Calculated properties

transition-state theory on rev-vdW-DF2//r2SCAN+rVV10 run on bare Cu(111), reaction SiMe2Cl2 → SiC2H6Cl* + Cl* (SiMe2Cl2 = dichlorodimethylsilane), 0.88 nm² cell, gas at 10 Pa (remark: this method missed its lab check on sticking probabilities) finished: Arrhenius activation energy of the reaction from the adsorbed state (250 °C) = 0.90 eV, log10 of the rate constant of the reaction from the adsorbed state in s⁻¹ (250 °C) = 3.8, log10 of the reverse rate constant in s⁻¹ (250 °C) = 0.8, log10 of the forward rate per site in s⁻¹, ignoring the reverse reaction (250 °C) = -5.0
r2SCAN+rVV10 run on bare W(110), reaction MoO2(acac)2 → C10H13MoO6* + H* (by C-H scission; MoO2(acac)2 = bis(acetylacetonato)dioxomolybdenum) at a full inhibitor layer of bis(dimethylamino)dimethylsilane (bound by SiMe2(NMe2)2 → SiC4H12N* + C2H6N*; 1.3 per nm²), less one molecule per cell,, 1.48 nm² cell finished: reacting C-H distance at the transition state = 1.46 Å, reacting H-W distance at the transition state = 1.82 Å, reacting C-W distance at the transition state = 2.34 Å
transition-state theory on optB88-vdW//r2SCAN+rVV10 run on Co(0001) precovered with one monolayer of H in threefold fcc hollows, reaction Mo(CO)6 → Mo(CO)5* + CO*, 0.84 nm² cell, gas at 10 Pa (remark: r2SCAN+rVV10 missed its lab check on sticking probabilities; another reaction may be faster) finished: Arrhenius activation energy of the reaction from the adsorbed state (250 °C) = 1.24 eV, log10 of the rate constant of the reaction from the adsorbed state in s⁻¹ (250 °C) = 0.1, log10 of the reverse rate constant in s⁻¹ (250 °C) = 5.9, log10 of the forward rate per site in s⁻¹, ignoring the reverse reaction (250 °C) = -8.2
optB88-vdW//r2SCAN+rVV10 run on bare Ru(0001), reaction Ru(tmm)(CO)3 → Ru(tmm)(CO)2* + CO* (Ru(tmm)(CO)3 = tricarbonyl(trimethylenemethane)ruthenium) at a full inhibitor layer of benzenethiol (bound by PhSH → C6H5S* + ½ H2; 1.9 per nm²), 1.57 nm² cell (remark: not checked against measurements; the inhibitors move aside, over an unknown barrier) finished: reaction energy (from the separated reactants to the adsorbed products) = -0.42 eV
transition-state theory on rev-vdW-DF2//r2SCAN+rVV10 run on clean TiN(100) surface, reaction C2H5S2* → C2H4S + S* + H* at a full inhibitor layer of 1,2-ethanedithiol (bound by ethanedithiol → C2H5S2* + ½ H2; 3.4 per nm²), 1.78 nm² cell (remark: r2SCAN+rVV10 missed its lab check on layers' densities and losses; with estimated vibrations) finished: log10 of the rate constant of the forward reaction in s⁻¹ (250 °C) = -6.6
transition-state theory on optB88-vdW//r2SCAN+rVV10 run on α-cristobalite SiO2(101) with a surface OCH3 density of 4.9 nm⁻², MoOCl4 adsorbed, 1.63 nm² cell (remark: not checked against measurements) finished: Arrhenius activation energy of molecular desorption (250 °C) = 0.67 eV, log10 of the rate constant of molecular desorption in s⁻¹ (150 °C) = 9.4, log10 of the rate constant of molecular desorption in s⁻¹ (250 °C) = 10.9, log10 of the rate constant of molecular desorption in s⁻¹ (350 °C) = 11.9, log10 of the rate constant of molecular desorption in s⁻¹ (450 °C) = 12.6
optB88-vdW//r2SCAN+rVV10 run on β-Si3N4(0001) with 6.0 OH and 6.0 NH per nm², carrying the product of O-H* + Ru(EtCp)(dmpd) → O-Ru(EtCp)* + Hdmpd, reaction Ru(EtCp)* + H2 → RuH(EtCp)* + H* (with that H on an atom that held the fragment), 1.50 nm² cell (remark: not checked against measurements; the reference surface relaxed to a lower form; the slab has a lower form) finished: transition-state energy (relative to the separated reactants) = 0.84 eV, reaction energy (from the separated reactants to the adsorbed products) = 0.19 eV
ωB97M-V//r2SCAN+rVV10 run on a-HfO2 with a surface OH coverage of 6.7 per nm², (cyclopentadienyl)tris(dimethylamido)zirconium adsorbed on a full inhibitor layer of butanethiol (bound by BuSH + OH* → C4H9S* + H2O; 3.3 per nm²), less one molecule per cell,, 1.19 nm² cell (remark: not checked against measurements; one patch of a glass that a learned potential made) finished: molecular adsorption energy (negative if bound) = -1.13 eV
r2SCAN+rVV10 run on amorphous WO3 with 4.1 OH per nm² (a model of tungsten's native oxide), carrying the product of O-H* + RuCp2 → O-Ru(C5H5)* + CpH, H2 adsorbed, 1.46 nm² cell (remark: not checked against measurements; one patch of a glass that a learned potential made; the precursor's own reaction is doubtful) finished: molecular adsorption energy (negative if bound) = -0.08 eV
rev-vdW-DF2//r2SCAN+rVV10 run on clean CoSi2(111) terminated by a Si-Co-Si trilayer, reaction [C4H9S]* + Hf(NMe2)4 → NMe2* + [C4H9S]Hf(NMe2)3 (Hf(NMe2)4 = tetrakis(dimethylamido)hafnium) at a full inhibitor layer of butanethiol (bound by BuSH → C4H9S* + H*; 3.6 per nm²), less one molecule per cell,, 1.10 nm² cell (remark: not checked against measurements) finished: transition-state energy (relative to the separated reactants) = 0.61 eV, activation barrier (from the adsorbed state) = 1.60 eV, reaction energy (from the separated reactants to the adsorbed products) = 0.56 eV, reaction energy (from the separated reactants to the separated products) = 0.45 eV
transition-state theory on r2SCAN+rVV10 run on (0001) facet of wurtzite-type ZnO bearing 5.6 bridging hydroxyl (OH) groups per square nanometer, reaction MoO2Cl2 → MoO2Cl* + Cl* at a full inhibitor layer of (dimethylamino)trimethylsilane (bound by SiMe3(NMe2) + H* → SiC3H9* + C2H7N; 2.8 per nm²), 1.44 nm² cell, gas at 10 Pa (remark: not checked against measurements; a product has no bond to the surface, and might desorb; a surface atom is drawn up, over an unknown barrier; from a constrained structure, not a true saddle; the polar slab has an unscreened field; the top may be a constrained point on the way into the layer; with estimated vibrations) finished: log10 of the reverse rate constant in s⁻¹ (400 °C) = 5.5
ωB97M-V//r2SCAN+rVV10 run on amorphous Al2O3 with 7.2 F per nm², reaction HfCl4 → HfCl3* + Cl* at a full inhibitor layer of (dimethylamino)trimethylsilane (bound by SiMe3(NMe2) → SiMe3(NMe2)*; 0.9 per nm²), 1.11 nm² cell (remark: not checked against measurements; from a constrained structure, not a true saddle; one patch of a glass that a learned potential made; the slab has a lower form) finished: transition-state energy (relative to the separated reactants) = -0.92 eV, activation barrier (from the adsorbed state) = 0.61 eV, shift of the transition-state energy by the inhibitor (inhibited less uninhibited surface, each at its best site) = 0.59 eV